Computed values

otherwise hydrogen-saturated 2×1 silicon (001) surface, band of the symmetric Si-H stretch of SiH2 bonded to two Si (one mode per cell) at the reacting site after the step Si2H6(g) → Si2H5* + H* (at the two atoms of one dimer (bare Si and bare Si)), in-plane cell area of 2.4 nm² | DFT-PBEsol (remark: not checked against measurements; the product may have lower forms) | IR intensity per cell with the field normal to the surface: 1.7 km/mol
the reaction Nb(N(CH3)2)5* → Nb(CH3NCH2)(N(CH3)2)4* + H* on Si-terminated NbSi2(10-12) | harmonic transition-state theory on optB88-vdW//rev-vdW-DF2 (remark: the same calculation in rev-vdW-DF2 missed its lab check on barriers) | base-10 logarithm of the forward reaction rate constant in s⁻¹ at 200 °C: 10.9 | base-10 logarithm of the forward reaction rate constant in s⁻¹ at 300 °C: 11.4 | base-10 logarithm of the forward reaction rate constant in s⁻¹ at 400 °C: 11.8 | 300 °C reverse rate constant per site at unit coverages, log10(k/s⁻¹): 8.9 | log10 of the reactive sticking coefficient at 300 °C: 0.0
the reactant complex of the gas-phase oxidative addition RhCp(CO) + HI → RhHCpI(CO), singlet | ωB97M-V//ωB97X-D3(BJ) (remark: not checked against measurements) | H_rel (298 K, separated reactants as zero): -94.3 kJ mol⁻¹
amorphous InGaZnO4 quenched at 3 K/ps, In atom (bonded to 5 O; to 4 O without the defect; 3.37 Å from the defect) at an O vacancy (charge +2; the missing O was bonded to 2 In and 1 Zn; nearest metals In at 2.2 Å, Zn at 2.5 Å, Ga at 2.9 Å, In at 3.4 Å and Zn at 3.5 Å) | LAK on r2SCAN geometries (remark: such values missed their lab check, which had only other elements; a learned potential made the glass; the sign means little, as η is near 1) | nuclear quadrupole interaction constant C_Q(¹¹⁵In): -299 MHz
diamond-cubic Ge (Fd-3m, No. 227), titanium at a substitutional site | DFT-HSE06 (remark: a further charge may be stable; this method missed its lab check) | only thermodynamically stable charge state: 0.00 e
F/a-Al2O3 at 7.2 F atoms nm⁻², surface Al atom (bonded to 2 F and O, and to C of the adsorbate; level with the adsorbate-free surface's top heavy atom) beside reacted InMe3 (split into C2H6In (on F) and CH3 (on Al)), surface coverage 0.90 nm⁻² | HSE06 ΔSCF on r2SCAN+rVV10 geometries (remark: its lab check passed, but had no case like this; one small patch, and a learned potential made the glass; the surface is metastable, as it has a lower form; other products may be lower) | ΔBE(Al 2p3/2) vs. the substrate peak: 0.01 eV
isolated neutral Ni–Nb diatomic system, CM-frame energies, classical scattering off the repulsive wall of the lowest electronic state found | scalar-relativistic r2SCAN (remark: not checked against measurements) | cross section for momentum transfer at an energy of 100 eV: 3.67 Å² | cross section for momentum transfer at an energy of 300 eV: 2.37 Å² | cross section for momentum transfer at an energy of 1000 eV: 1.36 Å² | cross section for momentum transfer at an energy of 3000 eV: 0.730 Å²
N-substituted o-ZrO2 (Pca2₁, polar) with N on 3.12% of anion sites and compensating vacancies on 1.56% of O sites, monodomain (111) epilayer, biaxial strain ε∥ = -2%, Zr32O61N2 cell, longest lattice axis as 1, direction of P from the fluorite parent as 3 | DFT (LDA) (remark: not checked against measurements) | d33,f along the film normal: -2.92 pm/V
gas-phase dissociative electron attachment e⁻ + Si(CH2tBu)Cl3 → SiCl3⁻ + CH2tBu | B2GP-PLYP-D3(BJ)//ωB97X-D3(BJ) (remark: not checked against measurements) | thermochemical onset at 0 K: 0.96 eV
the fourth intermediate in the aqueous oxidation of the Ge-Sn bond of GeF3-SnH3 (a cluster model of GeSn) by H2O2, 3 further explicit waters, etchant at 1 mol/L, multistep oxidation; at this point: with the bond broken and nothing in its place | B3LYP-D4/C-PCM | length of the Ge–Sn bond to the leaving group: 5.887 angstrom
the reaction SiI3N(C(CH3)(NCH3))(CH3)* → SiI2N(C(CH3)(NCH3))(CH3)* + I* on Sc/Si-terminated ScSi(010) (axes c < a < b) | r2SCAN+rVV10//rev-vdW-DF2 (remark: the same calculation in rev-vdW-DF2 missed its lab check; it probably has a faster way to split; no saddle, as the path falls straight to the products; a reactant or product has no intact minimum; further bonds break past the saddle) | highest energy on the proposed pathway, relative to the vapour-phase reactant: -2.23 eV
gaseous GaMe2(OMe)⁻, doublet, anion of: methoxodimethylgallium | ωB97X-D3(BJ) (remark: the ion is at best metastable) | net atomic charge of gallium in the Hirshfeld scheme: 0.10 e | lowest sum of Hirshfeld atomic charges over one CH3 ligand: -0.33 e | max. Hirshfeld charge on one Me ligand: -0.32 e | charge on the MeO ligand from Hirshfeld population analysis: -0.46 e | Ga Hirshfeld spin population: 0.72 | min. Hirshfeld spin on one Me ligand: 0.10